## α-cristobalite SiO2(101) surface with 4.9 single silanols/nm², etch step (*O)3SnF + HF(g) → (*O)2SnF2···*OH (HF adding across the Sn-O back bond; Sn in place of the reacting Si atom), periodic slab with a lateral area of 1.63 nm²
RPBE//r2SCAN+rVV10 results
remark: r2SCAN+rVV10 missed its lab check on barriers; a lower adsorbed state, with the proton already passed, may exist
activation barrier relative to the adsorbed reactants: 0.17 eV

## otherwise H-terminated Ge(110), reaction SiH3* → SiH* + H2(g) (elimination from an adsorbed fragment; the group's H leaves with one of its own H atoms) at two bonded surface atoms (Ge-SiH3 and Ge-H), 1.36 nm² slab cell
RPBE//r2SCAN+rVV10 results
remark: not checked against measurements; the saddle covers only part of the step
forward activation energy: 2.09 eV
reverse barrier from the adsorbed products: 0.50 eV